DFT results

With GGA-PBE, we obtain for TiNbAl<sub>4</sub> (Amm2, #38) a formation enthalpy of -0.40 eV per atom. Calculations on Al<sub>4</sub>BiAs<sub>2</sub>Sb (R3m, #160) with PBEsol+D3(BJ)-ATM+SOC yield a formation enthalpy of -0.09 eV per atom. Calculations on CaPd<sub>2</sub>Ge<sub>2</sub> (I4/mmm, #139) with LDA (remark: doubtful: it includes the strain energy of another functional's geometry) yield a formation enthalpy of -0.73 eV per atom. Calculations on ordered Mg<sub>0.5</sub>Hg<sub>0.5</sub>Te<sub>5</sub> (C2/m, #12) with PBE+D3(BJ) yield a formation enthalpy of -0.02 eV per atom. Calculations on Sc<sub>4</sub>Ga<sub>3</sub>PN<sub>8</sub> (Pm, #6) with GGA-PBE yield a formation enthalpy of -0.89 eV per atom. With GGA-PBE, we obtain for HfNb<sub>3</sub>CN<sub>3</sub> (Amm2, #38) (remark: doubtful: it includes the strain energy of another functional's geometry) a formation enthalpy of -1.12 eV per atom. With GGA-PBEsol, we obtain for ordered GeS<sub>0.5</sub>Se<sub>0.5</sub> (R-3m, #166) a formation enthalpy of -0.25 eV per atom. Calculations on Zr6CuZn (Pm-3) with GGA-PBE (remark: doubtful: it includes the strain energy of another functional's geometry) yield a formation enthalpy of -0.05 eV per atom. Calculations on Sn<sub>7</sub>C (P-43m, #215) with LDA (remark: doubtful: it includes the strain energy of another functional's geometry) yield a formation enthalpy of 0.44 eV per atom. With r²SCAN, we obtain for B2NSb (P3m1) a formation enthalpy of 0.79 eV per atom. Calculations on TiTa5C6 (P-3m1) with GGA-PBE (remark: doubtful: it includes the strain energy of another functional's geometry) yield a formation enthalpy of -0.75 eV per atom. Calculations on half-Heusler MgAuSn (F-43m) with PET-OMat-S (machine-learned potential) yield a formation enthalpy of -0.44 eV per atom. With MACE-MPA-0 (machine-learned potential), we obtain for Nb<sub>2</sub>Ir<sub>3</sub>Co<sub>3</sub> (P-4m2, #115) a formation enthalpy of -0.36 eV per atom. With GGA-PBEsol, we obtain for KHV<sub>2</sub>O<sub>6</sub> (R3, #146) a formation enthalpy of -2.03 eV per atom. With LAK, we obtain for Ti<sub>3</sub>Ag (Pm-3n, #223) a formation enthalpy of 0.16 eV per atom. With GGA-PBEsol, we obtain for Zn<sub>4</sub>S<sub>5</sub>F<sub>3</sub> (Imm2, #44) (remark: doubtful: it includes the strain energy of another functional's geometry) a formation enthalpy of -0.76 eV per atom. With GGA-PBEsol, we obtain for SrAl<sub>2</sub>PbO<sub>6</sub> (P4/mmm, #123) (remark: doubtful: it includes the strain energy of another functional's geometry) a formation enthalpy of -2.49 eV per atom. With GGA-PBE, we obtain for HoCr<sub>2</sub>Al<sub>10</sub> (Cmcm, #63) a formation enthalpy of -0.20 eV per atom. With LDA, we obtain for A15 Zr<sub>3</sub>Sn (Pm-3n, #223) a formation enthalpy of -0.43 eV per atom. Calculations on NaCuI<sub>2</sub> (P4/mmm, #123) with LDA yield a formation enthalpy of -0.84 eV per atom. Calculations on Na<sub>6</sub>SiWO<sub>8</sub> (P2, #3) with GGA-PBEsol yield a formation enthalpy of -2.06 eV per atom. With r²SCAN, we obtain for ordered In<sub>0.5</sub>Ga<sub>0.5</sub>Sb (P3m1, #156) a formation enthalpy of -0.20 eV per atom. With revPBE+D3(BJ), we obtain for ordered InP<sub>0.5</sub>Sb<sub>0.5</sub> (R3m, #160) a formation enthalpy of -0.04 eV per atom. Calculations on LaLuO<sub>3</sub> (P3m1, #156) with MACE-MPA-0 (machine-learned potential) yield a formation enthalpy of -3.62 eV per atom.